DFT results

Compound  Symmetry  System  Functional  Remark  Result
fluorinated monoclinic HfO2(-111), with 18.3 F per nm²  -  one impact of a neutral 25 eV Ar atom, incident at 55° from the normal, on a line that passes 1.85 Å from F 1.2 Å above the top and 0.91 Å from F 0.9 Å above the top, slab at 0 K, depths below the host's highest atom, negative above it  r²SCAN molecular dynamics  one trajectory, not a mean  projectile depth d(t = 36.8 fs) -2.87 Å; projectile depth d(t = 42.9 fs) -2.57 Å; projectile depth d(t = 57.5 fs) -2.21 Å; projectile depth d(t = 66.9 fs) -2.23 Å; projectile depth d(t = 80.7 fs) -2.45 Å; projectile depth d(t = 130.1 fs) -3.59 Å
α-cristobalite SiO2(101) with 4.9 ≡Si-OH per nm² (one OH per surface Si bearing it)  -  etch step H(g) → H (on its neighbour O), with none of the surface's bonds parted, though O-Si is stretched to 2.3 Å (the first reaction of H• near the Si-O back bond of (*O)2(*S)SiF; S in place of one of the site's O neighbours), 1.63 nm² slab cell  transition-state theory on ωB97M-V//r²SCAN+rVV10  r2SCAN+rVV10 missed its lab check on barriers; another bond may react more easily; semilocal DFT tends to lower or remove radicals' barriers  log10 of the pseudo-first-order rate constant in s⁻¹ per free site, from the gas at 1 Torr and 25 °C -25.6; log10 of the pseudo-first-order rate constant in s⁻¹ per free site, from the gas at 1 Torr and 250 °C -12.5; log10 of the pseudo-first-order rate constant in s⁻¹ per free site, from the gas at 1 Torr and 600 °C -5.5
Si(100)-(2×1), with one H on each dimer atom  -  band of the umbrella of CH3 bonded to N (one mode per cell) at the reacting site after the step Si-H* + Hf(NEtMe)4 → Si-NEtMe* + HfH(NEtMe)3, 1.2 nm² cell  rev-vdW-DF2  not checked against measurements; the product may have lower forms  infrared intensity per cell for polarization perpendicular to the surface 0.5 km/mol
β-PbF2(111)  -  reaction Pb* + 2 F* + Zn(C2H5)2(g) → Pb vacancy + PbF(C2H5)(g) + ZnF(C2H5)(g) at a top Pb atom (originally bonded to 7 F), 1.35 nm² cell  RPBE//r²SCAN+rVV10  r2SCAN+rVV10 missed its lab check on which materials etch; may include a rearrangement of the surface; the vacancy's form may be peculiar to r2SCAN+rVV10  total reaction energy per atom removed 3.32 eV
cubic SrTiO3 (Pm-3m) with Ce on 6.25% of the Sr sites (1.0×10²¹ cm⁻³)  -  periodic array of neutral dopants, at the undoped r2SCAN lattice, no spin-orbit coupling  r²SCAN  not checked against measurements; forms that distort the whole host were lower; one dopant per cell can't show mixed charge states  free electrons per dopant 1
HCOO adsorbed on Ir(111) precovered with 1.9 (Cp) per nm²  -  1.61 nm² cell  optB88-vdW//rev-vdW-DF2  the same calculation in rev-vdW-DF2 missed its lab check on clean surfaces; the layer has a lower arrangement that the search missed; the clean surface's cell may differ in width  adsorption energy penalty vs. the clean surface (positive = weaker binding) 0.02 eV
Ru  P63/mmc  randomly placed V atoms on Ru sites, 3.1 per 100 lattice sites, atoms at rest, averaged over directions  LDA + Kubo-Greenwood on PBEsol geometries  -  residual (zero-temperature) resistivity 6.3 μΩ cm; ρ_res/c (c = defect concentration) 2.0 μΩ cm per % of sites
originally bare a-Al2O3 slab with 0.9 S atoms/nm² substituted on O sites  -  reaction O(surface) + H2S(g) → S(surface) + H2O(g), 1.11 nm² slab cell  RPBE//r²SCAN+rVV10  not checked against measurements; one patch of a glass that a learned potential made  coverage-averaged reaction energy, 0 → this coverage 0.19 eV